compound, symmetry, functional, remark, minimum optical phonon frequency ω_min at the Γ point (imaginary modes negative) [cm-1]
FePdP, P4/nmm, PBEsol, -, 75.41
trigonal SrRuFeO6, P312, PBEsol, doubtful, 122.2
tetragonal VAu8, I4/mmm, PBEsol, not the ground state, 58.51
orthorhombic Ta2Ru5As, Pbam, PET-MAD-S 1.6 (machine-learned potential), -, 73.02
rhombohedral GaGeSb, R-3m, PBEsol, -, 38.48
monoclinic Y6Sb5Se, C2/m, MACE-MPA-0 (machine-learned potential), -, 65.05
monoclinic Zr6C5O, C2/m, MACE-MPA-0 (machine-learned potential), -, 158.8
monoclinic BaAgBiSe3, P21/m, SevenNet-l3i5 (machine-learned potential), -, 22.40
trigonal SrMg2F6, P-31m, PET-MAD-S 1.6+D3(BJ) (machine-learned potential), -, 111.3
tetragonal Y4Ga2O, I4/mmm, MACE-MPA-0 (machine-learned potential), -, 70.76
tetragonal HfGaAl, P4/nmm, LDA, -, 71.19
monoclinic TiNb10, C2/m, MACE-MPA-0 (machine-learned potential), -, 106.5
tetragonal Ni2CuAl3, P4/mmm, PBEsol, -, 133.3
Y4PdZn2Al, R-3m, PET-OMat-S (machine-learned potential), -, 58.89
tetragonal La5Ag4Al, P4/mmm, PBEsol, -, 32.50
trigonal Al4PAsSb2, P3m1, PET-OMAD-S+D3(BJ) (machine-learned potential), -, 38.99